Computed values

Task: estimate the r²SCAN+rVV10 result for bis(ethylcyclopentadienyl)ruthenium adsorbed on a full inhibitor layer of (dimethylamino)trimethylsilane (bound by SiMe3(NMe2) + H* → SiC3H9* + C2H7N; 2.0 per nm²) on β-Si3N4(0001) with 6.0 OH and 6.0 NH per nm² (1.50 nm² cell) (remark: the slab has a lower form).
Answer: nearest-neighbor distance from the molecule's Ru to inhibitor H 3.13 angstrom, vertical distance of the precursor's Ru above the undisturbed layer's highest heavy atom 3.5 angstrom and Bader charge of the adsorbate 0.01 e